Calculated properties

Task: estimate the r2SCAN result for monoclinic bismuth aluminum molybdenum oxide Bi3AlMo2O12 in C2/c.
Answer: distance to the next valence band 0.00 eV

Q: What does r²SCAN+rVV10 give for monoclinic barium copper thorium selenide Ba2Cu2ThSe5 in C2/m?
A: The distance to the next valence band is 0.01 eV.

Q: What does r²SCAN+rVV10 give for tetragonal AuAg2PSe4 in I-4?
A: The distance to the next valence band is 0.00 eV.

Q: What does r2SCAN give for hexagonal KCaCO3F in P-6m2?
A: The distance to the next valence band is 1.33 eV.

Task: estimate the r²SCAN+rVV10 result for C14H10Cl2N2 in P21/c.
Answer: distance to the next valence band 0.00 eV

Task: estimate the r2SCAN result for rhombohedral sodium promethium yttrium sulfide Na4Pm3YS8 in R-3m.
Answer: distance to the next valence band 0.00 eV

Q: What does r²SCAN+rVV10 give for hexagonal H in P63/mmc?
A: The distance to the next valence band is 0.32 eV.

Q: What does r²SCAN+rVV10 give for orthorhombic rubidium mercury indium telluride RbHg2InTe4 in I222?
A: The distance to the next valence band is 0.04 eV.

Q: What does r²SCAN+rVV10 give for triclinic C6H16Cl4N2O4Pd in P-1?
A: The distance to the next valence band is 0.00 eV.

Task: estimate the r²SCAN+rVV10 result for orthorhombic SiSeS in Ima2.
Answer: distance to the next valence band 0.73 eV

Task: estimate the r2SCAN result for Ba3Bi2O6 in P-1.
Answer: distance to the next valence band 0.03 eV

Q: What does r2SCAN give for Rb2BiNpO6 in Fm-3m?
A: The distance to the next valence band is 0.56 eV.

Q: What does r²SCAN+rVV10 give for rhombohedral cesium rubidium gold bromide CsRbAuBr in R3m?
A: The distance to the next valence band is 0.91 eV.

Task: estimate the r2SCAN result for rhombohedral sodium lithium rhodium fluoride NaLi2RhF6 in R3.
Answer: distance to the next valence band 0.00 eV

Q: What does r²SCAN+rVV10 give for (S8)3(AsI3) in R3m?
A: The distance to the next valence band is 0.00 eV.

Task: estimate the r2SCAN result for orthorhombic strontium bismuth copper sulfide SrBiCuS3 in Pnma.
Answer: distance to the next valence band 0.00 eV

Task: estimate the r²SCAN+rVV10 result for rhombohedral ordered MgSe0.75S0.25 in R3m.
Answer: distance to the next valence band 0.00 eV

Task: estimate the r2SCAN result for Pd2P2O7 in C2/m.
Answer: distance to the next valence band 0.10 eV

Task: estimate the r²SCAN+rVV10 result for TlScP2Se7 in C2.
Answer: distance to the next valence band 0.05 eV

Task: estimate the r2SCAN result for Rb3KAs2O5 in Cm.
Answer: distance to the next valence band 0.40 eV

Q: What does r²SCAN+rVV10 give for monoclinic potassium lanthanum samarium sulfide K3LaSm2S6 in C2/m?
A: The distance to the next valence band is 0.00 eV.

Q: What does r2SCAN give for trigonal ordered Rb1.5Na0.5BeF4 in P-3m1?
A: The distance to the next valence band is 0.00 eV.

Task: estimate the r2SCAN result for monoclinic KCO2N3 in P21/c.
Answer: distance to the next valence band 0.00 eV

Task: estimate the r2SCAN result for triclinic silver niobium sulfide Ag7NbS6 in P1.
Answer: distance to the next valence band 0.25 eV

Q: What does r²SCAN+rVV10 give for Au3NbTe2Se2 in Cmm2?
A: The distance to the next valence band is 0.00 eV.

Q: What does r2SCAN give for monoclinic RbBaSiO4H in P21?
A: The distance to the next valence band is 0.00 eV.

Q: What does r²SCAN+rVV10 give for monoclinic AgICl2 in C2/m?
A: The distance to the next valence band is 0.36 eV.

Q: What does r²SCAN+rVV10 give for orthorhombic Li2CsI2Cl in Cmcm?
A: The distance to the next valence band is 0.00 eV.

Task: estimate the r²SCAN+rVV10 result for triclinic bismuth niobium fluoride BiNbF10 in P-1.
Answer: distance to the next valence band 0.03 eV

Q: What does r2SCAN give for Ba2Sc2(B2O5)(BO3)2 in C2/c?
A: The distance to the next valence band is 0.00 eV.

Q: What does r²SCAN+rVV10 give for monoclinic potassium silver lanthanum bromide KAgLa2Br8 in P2/m?
A: The distance to the next valence band is 0.54 eV.

Q: What does r2SCAN give for chalcopyrite ZnGeP2 in I-42d?
A: The distance to the next valence band is 0.01 eV.